Calculated properties

MoO3-II (P21/m), +1.5% shear strain between [100] and [010]
functional: rev-vdW-DF2
median energy of optical transitions: 5.179 eV
energy difference ΔE with respect to the unstrained lattice: 0.585 meV atom⁻¹
shear stress τ: 0.978 GPa

HfZr2Pt2NiAl3 (Imm2)
functional: SevenNet-l3i5 (machine-learned potential)
E_form: -0.93 eV per atom

VNiSrBaO₆ (F4̄3m)
functional: AM05
V/N: 11.4 Å^3/atom

CdPdSr₂ (P4/mmm)
functional: DFT (r2SCAN)
remark: doubtful
mean carrier speed at the Fermi energy: 5.659 10⁵ m/s

Na4HClBr2 (P2/m)
functional: DD-RSH-CAM
theoretical band-gap energy: 6.43 eV

PdTa₃Si₃ (C2/m)
functional: TM
remark: doubtful: it includes the strain energy of another functional's geometry
E_form: -0.57 eV per atom

Pb₂SiC (R3m), at a pressure of 0.5 GPa
functional: hybrid DFT (HSE06)
density of electronic states g(E) within roughly 0.2 eV on either side of the Fermi level: 0.230 states/eV per atom

Nb₅Li₂K₃O₁₅ (P4/mbm), under biaxial strain of +1.5% in the (110) plane
functional: DFT-PBEsol
conduction-band effective mass: 0.49 mₑ

Ba2Au6Tl5In (Pm)
functional: DFT-PBEsol
E_form: -0.35 eV per atom

AlPtFe (P6₃/mmc)
functional: MACE-MPA-0 (machine-learned potential)
GH: 40.80 GPa
VRH Young's modulus: 113.7 GPa
elastic stiffness coefficient c11: 270.1 GPa
elastic stiffness coefficient c12: 186.3 GPa
elastic stiffness coefficient c13: 99.13 GPa
elastic stiffness coefficient c33: 291.5 GPa

C₁₂H₁₀Cl₂HgN₂O₄ (P1̄), under biaxial strain of -4.5% in the (001) plane
functional: HSE06+D3
conduction-band effective mass: 4.33 mₑ

Cu₄RbFr₃ (Pmmm)
functional: PET-MAD-S 1.6 (machine-learned potential)
lowest zone-center optical phonon frequency (negative if imaginary): -29.91 cm-1

Rb2InBiI6 (R3)
functional: HSE12s
theoretical band-gap energy: 1.57 eV

C28H24N2O4Se4 (P-1)
functional: BLYP+D3
remark: doubtful
conduction-band effective mass: 2.37 mₑ

CoYC (P4₂/mmc)
functional: hybrid DFT (HSE06)
remark: doubtful
V/N: 15.7 Å^3/atom

Cr₃CP (Cmcm), spins antiparallel between neighbouring (100) planes
functional: v2-sregTM
density of electronic states g(E) within roughly 0.4 eV on either side of the Fermi level: 0.883 states/eV per atom
largest on-site spin moment: 1.161 μ_B

Co₄Ge (C2/c), spin-restricted
functional: DFT-PBEsol
density of electronic states g(E) within roughly 0.2 eV on either side of the Fermi level: 2.266 states/eV per atom
energy relative to the ferromagnetically initialized state: 116.4 meV per Co atom

ZrCaN₂ (R3̄m), P2/m-type order, 50% pairs of dissimilar atoms
functional: PET-OMAD-S (machine-learned potential)
total-energy difference E − E(ordered R3̄m): -0.068 meV atom⁻¹

gallium orthoniobate (C2/m), +1.5% axial strain in the [100] direction
functional: hybrid DFT (HSE06)
theoretical band-gap energy: 5.22 eV

Ni₂RuAlC (P4/mmm)
functional: PET-OMat-S (machine-learned potential)
elastic stiffness coefficient c44: 76.86 GPa
νH: 0.312
longitudinal wave speed cL in a polycrystal: 6.728 km s⁻¹
transverse elastic wave velocity in the polycrystal: 3.518 km s⁻¹
ΘD (elastic): 520.2 K

CdGeMg2O4 (Pmm2), on the lattice of CdSnMg2O4
functional: r²SCAN+rVV10
threshold energy for strong absorption (10 per micrometer): 1.899 eV
reflectivity R(λ = 589 nm): 20.10 %
real refractive index (589 nm): 2.482
589 nm extinction coefficient: 0.548
real refractive index (193 nm): 1.927
193 nm extinction coefficient: 0.997

AlGa₃Ta₄ (Pmm2), +1% axial strain in the [001] direction
functional: DFT (LDA)
density of electronic states g(E) within roughly 0.2 eV on either side of the Fermi level: 0.243 states/eV per atom

Ni₂Pd₂Co (I4mm)
functional: PET-OMat-S (machine-learned potential)
E_form: 0.03 eV per atom

RuTi₂Si₂ (P4/mbm), -1.6% axial strain in the [100] direction
functional: DFT (r2SCAN)
density of electronic states g(E) within roughly 0.2 eV on either side of the Fermi level: 0.527 states/eV per atom
energy difference ΔE with respect to the unstrained lattice: 2.902 meV atom⁻¹
σ (uniaxial, tension positive): -3.837 GPa

CSi5 (R32)
functional: hybrid DFT (HSE06)
theoretical band-gap energy: 0.78 eV

Ta₂YLaO₈ (P2)
functional: hybrid DFT (HSE06)
V/N: 13.0 Å^3/atom

WTa₃O₆ (R3)
functional: PET-OMAD-S (machine-learned potential)
GH: 103.2 GPa
VRH Young's modulus: 272.9 GPa
elastic stiffness coefficient c11: 333.6 GPa
elastic stiffness coefficient c12: 199.8 GPa
elastic stiffness coefficient c13: 206.0 GPa
elastic stiffness coefficient c33: 417.5 GPa

C₈O₄Te₂ (Pnnm)
functional: HSE06+D3
theoretical band-gap energy: 1.63 eV

Pd₂TeSe₃ (Pc), under biaxial strain of +1.5% in the (010) plane
functional: rev-vdW-DF2
cell length a: 6.447 Å
lattice constant b: 6.204 Å
c-axis length: 6.461 Å
density ρ: 7.419 g/cm³
mean distance to the closest neighbouring atom: 2.559 Å
minimum first-shell coordination distance d_min of Te: 2.651 Å

MoV₂CrN₄ (P3̄m1), P3̄m1-type order, 9% pairs of dissimilar atoms
functional: SevenNet-l3i5 (machine-learned potential)
E_form: -0.76 eV per atom

Y2CuGe6 (Amm2)
functional: SevenNet-l3i5 (machine-learned potential)
E_form: -0.44 eV per atom

Co₄WTi₅ (P4/mmm), at a pressure of 5 GPa
functional: DFT (r2SCAN)
theoretical band-gap energy: 0.00 eV